Relaxed structures from a DFT study of La on Hf's site near the interface of monoclinic HfO2(001) on amorphous SiO2

They can include metastable forms and reference structures, such as a clean host or a free molecule. Learned potentials proposed many of the starting structures, and made any amorphous part.

A periodic cell (Hf49LaO178Si39, charge +3), relaxed in r2SCAN:
267
Lattice="11.4649 0 0 0.1224 11.5557 0 0 0 26.6217" pbc="T T T"
O 0.542 4.094 0.043
O 10.463 1.834 0.093
O 1.128 6.763 0.141
O 2.901 8.759 0.09
O 3.454 11.343 0.084
O 6.014 3.936 0.186
O 7.955 8.89 0.15
O 2.761 2.269 0.535
O 0.588 9.3 0.471
O 9.586 5.3 0.576
O 7.373 0.186 0.706
O 6.314 6.368 0.678
Hf 5.588 11.26 0.719
La 3.917 6.791 0.999
Hf 10.045 9.031 0.971
Hf 0.737 2.237 1.21
Hf 7.606 4.647 1.168
Hf 9.074 0.819 1.393
Hf 4.59 3.061 1.471
Hf 0.168 5.605 1.591
Hf 2.361 10.105 1.576
O 8.195 2.741 1.722
Hf 7.013 7.888 1.725
O 5.718 9.444 1.738
O 1.175 0.327 1.794
O 3.513 4.71 1.795
O 10.657 7.363 2.03
O 5.46 1.398 2.403
O 10.089 10.703 2.403
O 0.904 3.743 2.551
O 10.76 1.754 2.721
O 7.87 6.094 2.671
O 3.189 8.459 2.661
O 8.637 8.638 2.746
O 3.951 10.947 2.714
O 6.222 4.059 2.763
O 1.67 6.258 2.87
O 8.149 0.597 3.309
O 3.52 2.769 3.328
O 10.421 5.136 3.294
O 5.743 7.431 3.317
O 1.169 9.736 3.295
Hf 7.118 2.318 3.643
Hf 0.184 0.005 3.658
Hf 2.599 4.58 3.721
Hf 4.817 9.272 3.718
Hf 9.538 6.93 3.764
Hf 3.984 0.976 4.072
Hf 8.672 10.31 4.093
Hf 10.856 3.337 4.15
Hf 6.334 5.634 4.206
Hf 1.76 7.924 4.163
O 1.937 0.72 4.435
O 6.649 9.989 4.385
O 8.835 3.08 4.465
O 4.314 5.355 4.484
O 11.248 7.556 4.62
O 5.877 1.291 5.044
O 1.304 3.587 5.127
O 10.544 10.53 5.07
O 8.238 5.913 5.206
O 3.663 8.205 5.185
O 11.136 1.446 5.327
O 4.363 10.662 5.347
O 6.584 3.763 5.362
O 2.055 6.041 5.447
O 8.945 8.373 5.388
O 8.27 11.257 5.929
O 3.601 1.95 5.98
O 10.497 4.338 5.998
O 5.954 6.605 6.034
O 1.385 8.911 6.023
Hf 1.588 1.69 6.287
Hf 8.481 4.045 6.342
Hf 6.279 10.934 6.275
Hf 3.932 6.327 6.362
Hf 10.845 8.602 6.368
Hf 9.902 0.401 6.703
Hf 5.33 2.711 6.711
Hf 0.767 5.024 6.792
Hf 7.712 7.329 6.802
Hf 3.131 9.618 6.78
O 8.954 2.21 7.109
O 4.351 4.492 7.132
O 6.688 9.096 7.088
O 2.098 11.368 7.052
O 11.311 6.821 7.262
O 6.217 1.006 7.659
O 1.663 3.322 7.728
O 10.893 10.26 7.683
O 8.575 5.629 7.813
O 3.998 7.906 7.798
O 0.093 1.277 7.942
O 4.778 10.498 7.941
O 7.01 3.613 7.983
O 9.355 8.183 8.032
O 2.441 5.888 8.063
O 8.841 0.088 8.515
O 4.355 2.433 8.591
O 11.184 4.694 8.682
O 6.66 7.024 8.712
O 2.101 9.292 8.737
Hf 7.914 1.867 8.894
Hf 5.671 8.793 8.938
Hf 1.089 11.094 8.887
Hf 3.328 4.146 8.955
Hf 10.233 6.494 9.073
Hf 4.719 0.572 9.282
Hf 9.387 9.839 9.33
Hf 0.16 2.849 9.37
Hf 7.106 5.182 9.431
Hf 2.48 7.427 9.431
O 2.705 0.337 9.589
O 7.401 9.584 9.673
O 9.632 2.437 9.879
O 5.062 4.911 9.861
O 0.497 7.152 9.973
O 6.607 0.846 10.263
O 2.057 3.083 10.303
O 11.283 10.072 10.26
O 8.965 5.379 10.423
O 0.458 0.953 10.531
O 7.321 3.298 10.534
O 4.367 7.749 10.466
O 5.179 10.221 10.516
O 2.759 5.556 10.662
O 9.579 7.957 10.71
O 4.332 1.512 11.137
O 8.991 10.982 11.108
O 11.287 3.742 11.329
Hf 2.327 1.127 11.509
O 6.688 6.067 11.54
O 2.09 8.465 11.547
Hf 9.22 3.64 11.607
Hf 4.705 5.878 11.639
Hf 7.102 10.514 11.558
Hf 11.33 8.387 11.704
Hf 6.139 2.204 11.801
Hf 10.611 0.071 11.868
Hf 1.616 4.424 11.987
Hf 4.091 9.428 12.012
O 2.882 10.882 12.081
O 7.382 8.749 12.303
Hf 8.318 7.044 12.383
O 4.943 3.83 12.503
O 1.643 7.433 12.51
O 9.645 1.682 12.844
O 10.881 9.931 12.775
O 7.222 0.696 12.889
O 2.534 2.802 12.889
O 7.618 3.106 13.047
O 0.757 0.657 13.134
O 9.45 4.966 13.077
O 4.172 7.69 13.145
O 5.466 10.546 13.099
O 3.187 5.462 13.214
O 10.413 7.215 13.159
O 0.63 5.281 13.448
Si 3.993 3.029 13.591
O 4.788 1.565 13.661
Si 8.244 1.741 13.688
Si 2.832 6.957 13.694
Si 10.621 5.733 13.902
Si 5.073 0.042 14.32
O 8.036 6.936 14.332
O 1.582 9.861 14.288
Si 0.851 11.338 14.5
O 3.849 3.554 15.057
O 2.263 7.436 15.107
O 3.937 10.987 15.075
O 10.808 11.113 15.092
O 8.192 1.719 15.301
O 6.182 0.234 15.442
O 8.955 9.156 15.429
O 10.535 5.443 15.482
Si 1.571 8.852 15.575
O 1.584 0.48 15.702
Si 8.228 7.715 15.73
O 11.484 8.692 15.944
Si 10.309 9.832 15.985
Si 6.891 1.421 16.288
Si 2.928 11.156 16.332
O 5.971 2.763 16.396
O 6.783 7.922 16.383
Si 4.594 3.633 16.494
O 4.776 5.218 16.721
O 2.412 9.65 16.716
O 9.077 6.938 16.89
Si 10.312 5.909 17.035
O 3.496 0.381 17.545
O 3.54 3.03 17.54
O 0.194 6.639 17.546
O 10.106 10.337 17.481
O 4.594 7.765 17.627
O 7.191 0.845 17.757
Si 6.106 8.369 17.77
Si 4.222 6.203 17.899
O 6.342 9.955 17.865
O 2.645 6.041 18.087
O 10.049 4.74 18.16
Si 3.113 1.73 18.388
O 1.534 1.69 18.673
Si 1.234 6.415 18.761
Si 7.026 11.121 18.758
O 6.7 7.719 19.144
Si 10.041 10.609 19.065
O 5.009 5.692 19.21
O 10.756 0.386 19.392
O 8.458 10.737 19.424
Si 10.734 4.415 19.635
O 1.372 7.758 19.626
O 4.004 1.772 19.715
O 0.679 5.213 19.684
Si 0.387 1.49 19.809
O 11.024 2.861 19.902
O 10.752 9.394 19.87
O 5.922 11.392 19.9
Si 6.183 6.454 20.009
O 7.407 5.454 20.274
O 1.804 10.179 20.447
Si 0.73 8.955 20.473
Si 4.811 0.805 20.723
O 9.82 4.884 20.891
O 1.158 1.056 21.19
O 5.505 6.848 21.441
Si 8.349 5.013 21.509
O 3.648 0.037 21.584
O 5.835 1.696 21.588
Si 2.165 11.292 21.581
O 5.261 4.211 21.931
O 0.534 8.52 22.029
O 7.779 3.592 22.117
Si 6.275 3.023 22.364
Si 5.042 5.715 22.494
O 8.277 6.182 22.661
O 3.517 5.797 22.972
O 1.662 10.672 23.022
Si 0.736 9.362 23.388
O 5.949 5.865 23.835
O 6.073 2.599 23.935
Si 7.388 6.559 23.971
O 10.759 9.777 23.989
O 10.115 0.687 24.313
O 1.654 4.653 24.271
O 7.163 8.118 24.319
O 11.186 2.99 24.416
Si 3.14 5.212 24.434
O 8.255 10.422 24.512
O 3.565 1.488 24.623
O 1.372 8.443 24.559
O 10.711 5.519 24.784
Si 9.791 10.76 24.794
Si 4.816 2.537 24.914
O 4.073 3.969 24.945
Si 0.311 4.354 25.05
Si 11.062 1.609 25.188
O 8.14 5.887 25.255
Si 7.283 9.398 25.307
O 3.277 6.382 25.501
O 1.112 1.086 25.66
O 5.921 10.149 25.721
Si 9.642 6.166 25.791
Si 2.739 1.099 25.965
O 10.039 7.697 26.034
Si 1.464 8.235 26.144
O 5.225 1.841 26.376
O 9.943 10.786 26.428

A periodic cell (Hf49LaO178Si39, charge +4, net moment 1 μB), relaxed in r2SCAN:
267
Lattice="11.4649 0 0 0.1224 11.5557 0 0 0 26.6217" pbc="T T T"
O 10.45 1.782 0.082
O 1.212 6.684 0.074
O 3.064 8.652 0.065
O 3.427 11.336 0.063
O 7.877 8.988 0.198
O 5.851 4.427 0.373
O 0.718 9.178 0.408
O 2.772 2.273 0.53
Hf 5.626 11.417 0.492
O 9.633 5.178 0.567
O 7.413 0.07 0.776
Hf 10.168 8.946 0.925
La 4.207 6.746 0.962
Hf 7.638 4.457 1.107
Hf 0.747 2.179 1.183
O 7.373 6.62 1.291
Hf 9.117 0.74 1.388
Hf 4.613 3.132 1.444
O 5.41 9.584 1.532
Hf 2.431 10.048 1.525
Hf 0.179 5.493 1.57
O 8.171 2.623 1.684
O 1.195 0.27 1.764
O 3.515 4.803 1.822
O 10.76 7.276 2.003
Hf 7.018 8.555 1.995
O 5.425 1.393 2.388
O 10.15 10.683 2.406
O 0.908 3.696 2.534
O 7.833 6.046 2.584
O 3.199 8.349 2.618
O 10.789 1.711 2.717
O 6.284 4.007 2.798
O 8.878 8.617 2.751
O 1.594 6.203 2.909
O 3.778 10.907 2.89
O 5.692 7.379 3.12
O 10.378 5.067 3.243
O 1.18 9.681 3.24
O 8.203 0.564 3.327
O 3.516 2.793 3.287
Hf 7.128 2.255 3.635
Hf 0.362 11.523 3.633
Hf 2.576 4.579 3.724
Hf 4.707 9.269 3.716
Hf 9.635 6.896 3.755
O 6.753 9.729 3.863
Hf 3.986 1.012 4.052
Hf 10.85 3.287 4.147
Hf 1.753 7.893 4.13
Hf 8.772 10.297 4.083
Hf 6.261 5.623 4.198
O 1.94 0.735 4.45
O 8.826 3.045 4.467
O 4.292 5.337 4.518
O 11.259 7.515 4.648
O 5.899 1.258 5.054
O 1.285 3.587 5.124
O 8.208 5.906 5.081
O 10.588 10.527 5.087
O 3.634 8.208 5.167
O 11.129 1.441 5.34
O 6.566 3.775 5.38
O 8.976 8.359 5.398
O 4.514 10.614 5.367
O 2.056 6.042 5.468
O 3.607 1.989 5.942
O 8.238 11.196 5.885
O 10.479 4.359 5.966
O 5.938 6.668 5.977
O 1.379 8.952 5.968
Hf 1.582 1.703 6.29
Hf 8.471 4.035 6.325
Hf 3.908 6.333 6.391
Hf 10.858 8.607 6.393
Hf 6.277 11.006 6.387
Hf 9.889 0.389 6.706
Hf 5.311 2.742 6.723
Hf 0.753 5.023 6.796
Hf 7.706 7.339 6.774
Hf 3.113 9.626 6.777
O 8.935 2.193 7.108
O 6.717 9.13 7.097
O 2.156 11.414 7.078
O 4.384 4.526 7.164
O 11.321 6.832 7.271
O 6.196 1.022 7.687
O 1.65 3.325 7.73
O 10.875 10.267 7.689
O 8.556 5.638 7.76
O 3.999 7.935 7.787
O 0.077 1.263 7.944
O 7.011 3.597 7.998
O 4.788 10.506 7.976
O 2.442 5.894 8.075
O 9.348 8.181 8.053
O 8.766 0.04 8.497
O 4.289 2.421 8.561
O 2.032 9.281 8.601
O 11.147 4.682 8.656
O 6.636 7.013 8.668
Hf 7.916 1.864 8.909
Hf 1.078 11.102 8.895
Hf 3.322 4.179 8.985
Hf 5.648 8.776 8.958
Hf 10.24 6.496 9.074
Hf 4.669 0.596 9.321
Hf 0.166 2.859 9.379
Hf 7.08 5.187 9.43
Hf 9.386 9.821 9.371
Hf 2.472 7.488 9.463
O 2.697 0.234 9.693
O 7.395 9.478 9.8
O 9.633 2.419 9.875
O 5.073 4.876 9.886
O 0.501 7.116 9.969
O 11.262 10.089 10.248
O 6.584 0.825 10.28
O 2.043 3.115 10.314
O 8.955 5.395 10.429
O 4.4 7.727 10.431
O 0.453 0.963 10.54
O 7.339 3.282 10.536
O 5.147 10.227 10.538
O 2.794 5.575 10.67
O 9.63 7.935 10.739
O 4.321 1.594 11.115
O 8.96 10.992 11.121
O 2.105 8.787 11.213
O 11.273 3.786 11.305
O 6.705 6.064 11.509
Hf 2.308 1.157 11.564
Hf 9.229 3.607 11.607
Hf 7.039 10.605 11.565
Hf 4.701 5.901 11.671
Hf 11.489 8.364 11.735
Hf 6.124 2.248 11.822
Hf 10.604 0.047 11.872
Hf 1.621 4.474 12.01
Hf 3.971 9.441 11.987
O 7.43 8.698 12.197
Hf 8.457 6.92 12.274
O 3.061 11.077 12.346
O 4.961 3.843 12.544
O 1.551 7.258 12.626
O 9.637 1.703 12.828
O 10.902 9.907 12.76
O 7.219 0.731 12.883
O 2.538 2.834 12.89
O 0.738 0.664 13.116
O 7.622 3.131 13.056
O 9.385 5.008 13.062
O 4.133 7.693 13.087
O 5.537 10.494 13.114
O 3.207 5.45 13.246
O 10.473 7.152 13.156
O 0.577 5.063 13.548
Si 3.992 3.031 13.617
O 4.777 1.551 13.656
Si 8.246 1.766 13.697
Si 2.785 6.958 13.682
Si 10.618 5.678 13.924
O 7.984 7.141 14.211
Si 5.083 0.014 14.315
O 1.605 9.861 14.273
Si 0.89 11.347 14.488
O 3.85 3.545 15.083
O 2.326 7.457 15.139
O 3.998 10.92 15.118
O 10.851 11.137 15.09
O 8.207 1.74 15.304
O 6.209 0.251 15.415
O 8.952 9.245 15.439
O 10.439 5.393 15.49
O 1.655 0.508 15.648
Si 1.584 8.854 15.569
Si 8.2 7.817 15.691
O 11.483 8.692 15.9
Si 10.342 9.863 15.986
Si 6.897 1.428 16.286
Si 2.952 11.156 16.333
O 5.977 2.766 16.405
O 6.758 7.979 16.356
Si 4.597 3.633 16.517
O 2.374 9.678 16.728
O 4.792 5.213 16.756
O 9.036 6.968 16.805
Si 10.251 5.918 17.026
O 0.145 6.642 17.506
O 10.175 10.351 17.49
O 3.495 0.39 17.552
O 3.534 3.038 17.555
O 4.568 7.768 17.603
O 7.199 0.844 17.749
Si 6.07 8.387 17.759
Si 4.189 6.211 17.9
O 6.3 9.973 17.87
O 2.606 6.037 18.042
O 9.974 4.783 18.179
Si 3.095 1.736 18.393
O 1.514 1.695 18.67
Si 1.2 6.432 18.715
Si 7.02 11.127 18.753
O 6.653 7.734 19.139
Si 10.046 10.622 19.072
O 4.936 5.739 19.253
O 10.726 0.416 19.419
O 8.454 10.716 19.393
O 1.366 7.794 19.547
Si 10.695 4.446 19.64
O 3.983 1.781 19.721
O 0.63 5.262 19.67
Si 0.371 1.514 19.814
O 11.019 2.896 19.899
O 10.749 9.414 19.896
O 5.939 11.424 19.91
Si 6.126 6.493 20.036
O 7.359 5.505 20.312
Si 0.747 8.967 20.442
O 1.807 10.202 20.42
Si 4.803 0.82 20.72
O 9.781 4.903 20.903
O 1.153 1.073 21.191
Si 8.313 5.034 21.524
O 5.463 6.883 21.485
O 3.65 0.04 21.578
O 5.798 1.731 21.598
Si 2.167 11.306 21.563
O 5.206 4.25 21.977
O 0.605 8.488 21.994
O 7.736 3.614 22.117
Si 6.233 3.055 22.369
Si 4.999 5.753 22.539
O 8.253 6.168 22.72
O 1.686 10.664 23.004
O 3.481 5.86 23.055
Si 0.824 9.314 23.358
O 6.05 2.634 23.945
O 5.898 5.89 23.893
Si 7.364 6.528 24.025
O 10.862 9.661 24.029
O 1.58 4.561 24.188
O 10.179 0.589 24.287
O 11.076 2.954 24.4
Si 3.038 5.142 24.428
O 7.148 8.077 24.413
O 1.534 8.393 24.496
O 8.356 10.337 24.478
O 3.542 1.489 24.601
O 10.67 5.498 24.783
Si 9.885 10.663 24.789
Si 4.782 2.536 24.905
O 4.033 3.974 24.961
Si 0.246 4.303 25.01
Si 11.044 1.57 25.172
O 8.072 5.812 25.328
Si 7.31 9.423 25.297
O 5.968 10.279 25.546
O 3.053 6.285 25.594
O 1.107 1.113 25.663
Si 9.599 6.099 25.823
Si 2.734 1.109 25.95
O 9.962 7.635 26.065
Si 1.648 8.155 26.071
O 5.253 1.913 26.37
O 10.029 10.705 26.425
O 0.555 4.037 26.617

A periodic cell (Hf49LaO178Si39, net moment 1 μB), relaxed in r2SCAN:
267
Lattice="11.4649 0 0 0.1224 11.5557 0 0 0 26.6217" pbc="T T T"
O 0.508 4.072 0.018
O 1.155 6.717 0.046
O 3.379 11.301 0.032
O 10.418 1.807 0.094
O 2.977 8.696 0.054
O 7.985 8.952 0.173
O 5.947 4.01 0.254
O 0.649 9.238 0.441
O 2.717 2.261 0.502
O 9.585 5.297 0.574
O 6.365 6.556 0.643
O 7.38 0.195 0.672
Hf 5.597 11.332 0.679
La 4.026 6.769 1.045
Hf 10.074 9.038 0.955
Hf 7.504 4.686 1.149
Hf 0.715 2.212 1.198
Hf 9.013 0.878 1.424
Hf 4.608 3.067 1.402
Hf 2.377 10.091 1.539
Hf 0.132 5.558 1.605
O 5.714 9.513 1.744
O 1.163 0.311 1.764
O 8.184 2.778 1.761
O 3.49 4.716 1.77
Hf 7.031 7.983 1.761
O 10.692 7.345 2.001
O 5.462 1.417 2.382
O 10.074 10.738 2.371
O 0.887 3.732 2.532
O 3.197 8.453 2.628
O 10.767 1.751 2.73
O 7.845 6.139 2.684
O 3.91 10.969 2.705
O 6.203 4.101 2.785
O 1.652 6.25 2.837
O 8.711 8.654 2.755
O 1.151 9.726 3.23
O 8.122 0.616 3.316
O 3.505 2.782 3.295
O 10.408 5.128 3.278
O 5.706 7.452 3.294
Hf 0.191 0.001 3.638
Hf 7.119 2.369 3.64
Hf 2.607 4.583 3.695
Hf 4.807 9.31 3.703
Hf 9.534 6.935 3.76
Hf 3.984 1.009 4.05
Hf 1.755 7.928 4.126
Hf 8.679 10.333 4.086
Hf 10.854 3.333 4.162
Hf 6.333 5.67 4.215
O 1.93 0.728 4.417
O 6.658 9.973 4.376
O 8.839 3.078 4.49
O 4.305 5.372 4.475
O 11.247 7.546 4.603
O 5.873 1.319 5.03
O 10.54 10.552 5.04
O 1.302 3.611 5.107
O 8.245 5.928 5.21
O 3.65 8.228 5.155
O 11.138 1.459 5.331
O 4.378 10.695 5.318
O 6.588 3.793 5.367
O 2.052 6.072 5.43
O 8.958 8.385 5.389
O 3.594 2 5.933
O 1.363 8.989 5.91
O 8.269 11.277 5.916
O 10.498 4.356 5.987
O 5.948 6.648 6.019
Hf 1.587 1.714 6.282
Hf 6.276 10.946 6.27
Hf 8.484 4.05 6.358
Hf 3.916 6.344 6.368
Hf 10.855 8.61 6.357
Hf 9.899 0.405 6.708
Hf 5.317 2.729 6.711
Hf 3.107 9.637 6.74
Hf 0.776 5.048 6.793
Hf 7.715 7.34 6.811
O 2.142 11.43 7.049
O 8.959 2.213 7.119
O 4.375 4.523 7.133
O 6.717 9.124 7.09
O 11.316 6.845 7.248
O 6.209 1.019 7.645
O 10.877 10.268 7.646
O 1.655 3.334 7.714
O 8.577 5.633 7.811
O 3.999 7.944 7.766
O 0.095 1.275 7.943
O 4.777 10.509 7.917
O 7.012 3.611 7.988
O 2.447 5.902 8.048
O 9.351 8.18 8.045
O 8.821 0.067 8.516
O 4.293 2.422 8.545
O 1.998 9.279 8.503
O 11.163 4.697 8.64
O 6.654 7.02 8.68
Hf 7.909 1.859 8.899
Hf 5.661 8.799 8.934
Hf 1.089 11.098 8.876
Hf 3.325 4.195 8.976
Hf 10.233 6.499 9.084
Hf 4.703 0.582 9.278
Hf 0.165 2.878 9.372
Hf 7.102 5.194 9.445
Hf 9.378 9.821 9.36
Hf 2.493 7.541 9.456
O 2.707 0.236 9.668
O 7.389 9.52 9.722
O 9.634 2.43 9.86
O 5.093 4.881 9.861
O 0.531 7.088 9.932
O 6.59 0.826 10.246
O 11.259 10.112 10.205
O 2.028 3.16 10.305
O 8.964 5.374 10.427
O 4.427 7.723 10.392
O 0.459 0.977 10.54
O 7.331 3.28 10.533
O 5.132 10.22 10.506
O 2.828 5.587 10.643
O 9.688 7.908 10.734
O 4.317 1.599 11.072
O 2.109 8.834 11.108
O 8.965 10.944 11.136
O 11.255 3.844 11.269
Hf 2.312 1.196 11.528
O 6.71 6.103 11.519
Hf 9.216 3.61 11.595
Hf 4.704 5.908 11.633
Hf 7.056 10.443 11.6
Hf 0.114 8.241 11.714
Hf 6.129 2.18 11.79
Hf 10.751 11.522 11.83
Hf 3.852 9.455 11.899
Hf 1.553 4.577 12.038
Hf 8.412 7.011 12.372
O 7.524 8.742 12.366
O 3.028 11.133 12.359
O 5.004 3.838 12.486
O 1.46 6.871 12.575
O 11 9.825 12.715
O 9.637 1.64 12.793
O 2.536 2.875 12.849
O 7.206 0.651 12.875
O 7.604 3.057 13.049
O 4.005 7.707 13.01
O 0.698 0.656 13.137
O 9.351 4.917 13.099
O 5.458 10.487 13.087
O 10.48 7.057 13.175
O 3.285 5.386 13.279
Si 3.996 3.082 13.542
O 4.774 1.576 13.611
Si 8.247 1.688 13.644
Si 2.712 6.879 13.597
O 0.479 4.773 13.668
Si 10.585 5.571 13.942
Si 5.027 0.025 14.242
O 1.596 9.824 14.264
O 8.061 6.923 14.354
Si 0.833 11.294 14.459
O 10.784 11.045 15.041
O 3.886 3.511 15.051
O 2.285 7.402 15.074
O 3.927 11.006 15.091
O 8.204 1.658 15.268
O 6.136 0.228 15.389
O 10.386 5.379 15.541
Si 1.585 8.796 15.533
O 8.93 9.14 15.511
O 1.527 0.418 15.707
Si 8.208 7.686 15.748
O 11.493 8.649 15.925
Si 10.325 9.791 15.975
Si 6.889 1.373 16.228
Si 2.894 11.114 16.312
O 6.002 2.733 16.418
O 6.75 7.87 16.403
Si 4.611 3.581 16.478
O 2.409 9.597 16.693
O 4.789 5.158 16.769
O 9.028 6.942 16.966
Si 10.238 5.879 17.067
O 3.537 2.973 17.508
O 0.147 6.585 17.547
O 10.2 10.341 17.474
O 3.413 0.318 17.575
O 4.553 7.707 17.645
O 7.202 0.777 17.698
Si 6.064 8.316 17.779
Si 4.184 6.144 17.911
O 6.299 9.903 17.883
O 2.603 5.965 18.082
O 9.985 4.729 18.225
Si 3.075 1.699 18.366
O 1.495 1.729 18.671
Si 1.2 6.386 18.745
Si 7.024 11.085 18.718
Si 10.057 10.6 19.047
O 6.629 7.682 19.179
O 4.929 5.664 19.264
O 10.729 0.398 19.418
O 8.462 10.688 19.373
O 1.38 7.758 19.563
O 3.971 1.75 19.694
Si 10.687 4.419 19.686
O 0.625 5.236 19.728
Si 0.37 1.499 19.82
O 10.765 9.396 19.876
O 5.947 11.407 19.877
O 11.007 2.868 19.961
Si 6.105 6.427 20.055
O 7.336 5.431 20.316
Si 0.757 8.946 20.437
O 1.822 10.178 20.406
Si 4.812 0.805 20.69
O 9.762 4.876 20.939
O 1.172 1.047 21.177
O 5.816 1.726 21.544
O 5.431 6.83 21.489
O 3.667 0.014 21.555
Si 8.287 5.012 21.555
Si 2.181 11.281 21.555
O 5.199 4.213 22.004
O 0.602 8.48 21.986
O 7.722 3.595 22.169
Si 6.218 3.015 22.401
Si 4.988 5.715 22.576
O 8.211 6.195 22.681
O 1.682 10.649 22.983
O 3.469 5.811 23.073
Si 0.761 9.335 23.349
O 6.003 2.526 23.938
O 5.909 5.882 23.898
O 10.765 9.736 23.889
Si 7.359 6.564 24.026
O 1.58 4.503 24.207
O 10.111 0.637 24.271
O 11.049 2.962 24.421
O 7.146 8.117 24.364
O 3.441 1.488 24.548
Si 3.034 5.096 24.462
O 1.422 8.439 24.518
O 8.274 10.385 24.484
O 10.691 5.516 24.765
Si 9.818 10.7 24.758
Si 4.738 2.451 24.92
O 4.048 3.929 24.947
Si 0.233 4.304 25.034
Si 11.003 1.571 25.193
O 8.136 5.861 25.264
Si 7.294 9.414 25.34
O 1.059 1.083 25.644
O 3.028 6.25 25.599
O 5.925 10.17 25.699
Si 9.64 6.168 25.804
Si 2.699 1.083 25.939
O 10.046 7.692 26.02
Si 1.54 8.22 26.104
O 5.111 1.721 26.343
O 10.037 10.718 26.362
